PBEsol gives Mo5Al2C3 (space group R-3m, #166) a formation energy of -0.15 eV per atom. MS-B86bl predicts that CaHgPH (space group P63mc) has a formation energy of -0.45 eV per atom. r2SCAN predicts that Hf3S (space group P6322, #182) has a formation energy of -0.71 eV per atom. TM predicts that CaMgAg2Al2 (space group P-3m1, #164) (remark: doubtful: it includes the strain energy of another functional's geometry) has a formation energy of -0.14 eV per atom. LDA gives ordered PbZr0.5Ti0.5O3 (space group P4mm, #99) a formation energy of -2.70 eV per atom. optB86b-vdW gives Ta6ON5 (space group I4/mmm, #139) (remark: doubtful: it includes the strain energy of another functional's geometry) a formation energy of -1.15 eV per atom. HSE06 predicts that Hf2NbS5Te (space group P3m1, #156) (remark: doubtful: it includes the strain energy of another functional's geometry) has a formation energy of -1.34 eV per atom. AM05 gives Rb2SnBr2I2 (space group I4/mmm) (remark: doubtful: it includes the strain energy of another functional's geometry) a formation energy of -1.27 eV per atom. PBEsol gives Sr2PdGa3 (space group P-6m2, #187) a formation energy of -0.56 eV per atom. r2SCAN predicts that Nb5VRhNi (space group Pmm2, #25) has a formation energy of -0.18 eV per atom. HSE06 gives ordered Y2Ga0.5Sc0.5N3 (space group C2/m, #12) a formation energy of -1.53 eV per atom. WC predicts that SrCaF4 (space group Cmcm) (remark: doubtful: it includes the strain energy of another functional's geometry) has a formation energy of -3.91 eV per atom.